Computed values

trigonal YCrSeO6 (P-31c, no. 163), at 600 K / r²SCAN+U / third-order anharmonic force in classically sampled thermal configurations as a percent of the harmonic force: 17 / 100 × τ_4ph⁻¹/τ_total⁻¹ for heat-carrying modes: 7 / coherence contribution to lattice thermal conductivity in percent: 8
trigonal Ba5Ir2O9 (P321, no. 150), at 300 K / r²SCAN / third-order anharmonic force in classically sampled thermal configurations as a percent of the harmonic force: 17 / 100 × τ_4ph⁻¹/τ_total⁻¹ for heat-carrying modes: 5 / coherence contribution to lattice thermal conductivity in percent: 21
α-CuAlCl4, at 300 K / r²SCAN / third-order anharmonic force in classically sampled thermal configurations as a percent of the harmonic force: 22 / 100 × τ_4ph⁻¹/τ_total⁻¹ for heat-carrying modes: 29 / coherence contribution to lattice thermal conductivity in percent: 25
rhombohedral SnGe7Te8 (R3m, no. 160), at 300 K / r²SCAN+rVV10 / third-order anharmonic force in classically sampled thermal configurations as a percent of the harmonic force: 23 / 100 × τ_4ph⁻¹/τ_total⁻¹ for heat-carrying modes: 12
rambergite (MnS), at 300 K / r²SCAN / third-order anharmonic force in classically sampled thermal configurations as a percent of the harmonic force: 23 / 100 × τ_4ph⁻¹/τ_total⁻¹ for heat-carrying modes: 31 / coherence contribution to lattice thermal conductivity in percent: 0.00
cubic Zr3Ni3Sb4 (I-43d, no. 220), at 600 K / r²SCAN / third-order anharmonic force in classically sampled thermal configurations as a percent of the harmonic force: 23 / 100 × τ_4ph⁻¹/τ_total⁻¹ for heat-carrying modes: 9 / coherence contribution to lattice thermal conductivity in percent: 16
orthorhombic LaTiAsO2 (Cmcm, no. 63), at 600 K / r²SCAN / third-order anharmonic force in classically sampled thermal configurations as a percent of the harmonic force: 23 / 100 × τ_4ph⁻¹/τ_total⁻¹ for heat-carrying modes: 16 / coherence contribution to lattice thermal conductivity in percent: 8
monoclinic Hg2P3Cl (C2/c, no. 15), at 300 K / r²SCAN / third-order anharmonic force in classically sampled thermal configurations as a percent of the harmonic force: 16 / 100 × τ_4ph⁻¹/τ_total⁻¹ for heat-carrying modes: 32 / coherence contribution to lattice thermal conductivity in percent: 7
orthorhombic Sr3MgGeN4 (Pnna, no. 52), at 300 K / r²SCAN / third-order anharmonic force in classically sampled thermal configurations as a percent of the harmonic force: 15 / 100 × τ_4ph⁻¹/τ_total⁻¹ for heat-carrying modes: 4 / coherence contribution to lattice thermal conductivity in percent: 10
BaGd2NiO5 (Immm), at 300 K / r²SCAN+U / third-order anharmonic force in classically sampled thermal configurations as a percent of the harmonic force: 15 / 100 × τ_4ph⁻¹/τ_total⁻¹ for heat-carrying modes: 14 / coherence contribution to lattice thermal conductivity in percent: 14
monoclinic MnZr2TaO8 (C2/m, no. 12), at 600 K / r²SCAN+U / third-order anharmonic force in classically sampled thermal configurations as a percent of the harmonic force: 21 / 100 × τ_4ph⁻¹/τ_total⁻¹ for heat-carrying modes: 17 / coherence contribution to lattice thermal conductivity in percent: 22
La2TeS2 (Immm), at 300 K / r²SCAN+rVV10 / third-order anharmonic force in classically sampled thermal configurations as a percent of the harmonic force: 18 / 100 × τ_4ph⁻¹/τ_total⁻¹ for heat-carrying modes: 25 / coherence contribution to lattice thermal conductivity in percent: 3
BaCaTi2O6 (Amm2), at 600 K / r²SCAN / third-order anharmonic force in classically sampled thermal configurations as a percent of the harmonic force: 21 / 100 × τ_4ph⁻¹/τ_total⁻¹ for heat-carrying modes: 13 / coherence contribution to lattice thermal conductivity in percent: 29
monoclinic Ba3CaMo2O9 (C2, no. 5), at 300 K / r²SCAN+U / third-order anharmonic force in classically sampled thermal configurations as a percent of the harmonic force: 17 / 100 × τ_4ph⁻¹/τ_total⁻¹ for heat-carrying modes: 10 / coherence contribution to lattice thermal conductivity in percent: 20
pyrite-type FeSe2, at 300 K / r²SCAN / third-order anharmonic force in classically sampled thermal configurations as a percent of the harmonic force: 11 / 100 × τ_4ph⁻¹/τ_total⁻¹ for heat-carrying modes: 4 / coherence contribution to lattice thermal conductivity in percent: 2
Lu2GeO5 (Pnma), at 300 K / r²SCAN / third-order anharmonic force in classically sampled thermal configurations as a percent of the harmonic force: 14 / 100 × τ_4ph⁻¹/τ_total⁻¹ for heat-carrying modes: 3 / coherence contribution to lattice thermal conductivity in percent: 5
tetragonal Mg4GeSi (P4/mmm, no. 123), at 300 K / r²SCAN / third-order anharmonic force in classically sampled thermal configurations as a percent of the harmonic force: 19 / 100 × τ_4ph⁻¹/τ_total⁻¹ for heat-carrying modes: 7 / coherence contribution to lattice thermal conductivity in percent: 3
Sr2CoNbO6 (Fm-3m), at 300 K / r²SCAN+U / third-order anharmonic force in classically sampled thermal configurations as a percent of the harmonic force: 13 / 100 × τ_4ph⁻¹/τ_total⁻¹ for heat-carrying modes: 19 / coherence contribution to lattice thermal conductivity in percent: 7
orthorhombic Pt2AlCrO8 (Immm, no. 71), at 300 K / r²SCAN / third-order anharmonic force in classically sampled thermal configurations as a percent of the harmonic force: 11 / 100 × τ_4ph⁻¹/τ_total⁻¹ for heat-carrying modes: 2 / coherence contribution to lattice thermal conductivity in percent: 0.00
monoclinic YBiSe3 (P21/m, no. 11), at 600 K / r²SCAN+rVV10 / third-order anharmonic force in classically sampled thermal configurations as a percent of the harmonic force: 28 / 100 × τ_4ph⁻¹/τ_total⁻¹ for heat-carrying modes: 16 / coherence contribution to lattice thermal conductivity in percent: 19
tetragonal CuIn5Se8 (P-42m, no. 111), at 600 K / r²SCAN+rVV10 / third-order anharmonic force in classically sampled thermal configurations as a percent of the harmonic force: 29 / 100 × τ_4ph⁻¹/τ_total⁻¹ for heat-carrying modes: 27 / coherence contribution to lattice thermal conductivity in percent: 10
monoclinic TiGeSi (C2/c, no. 15), at 300 K / r²SCAN / third-order anharmonic force in classically sampled thermal configurations as a percent of the harmonic force: 15 / 100 × τ_4ph⁻¹/τ_total⁻¹ for heat-carrying modes: 6 / coherence contribution to lattice thermal conductivity in percent: 1
CoGa2Se4 (I-4), at 600 K / r²SCAN / third-order anharmonic force in classically sampled thermal configurations as a percent of the harmonic force: 26 / 100 × τ_4ph⁻¹/τ_total⁻¹ for heat-carrying modes: 13 / coherence contribution to lattice thermal conductivity in percent: 2
Ge2SeS (Pmc21), at 300 K / r²SCAN+rVV10 / third-order anharmonic force in classically sampled thermal configurations as a percent of the harmonic force: 19 / 100 × τ_4ph⁻¹/τ_total⁻¹ for heat-carrying modes: 11 / coherence contribution to lattice thermal conductivity in percent: 3